{"formula": "Ca2SiO4", "sg": "P63mc", "xc": "MACE-MPA-0 (machine-learned potential)", "relative total energy (Pnma phase taken as zero) [meV/atom]": 231.2}